First-principles data

Compound	Symmetry	Functional	Remark	Hole mass (harmonic mean over directions) [m_e]
C6H10F6N2Si	P2/c, #13	HSE06+D3	doubtful	5.721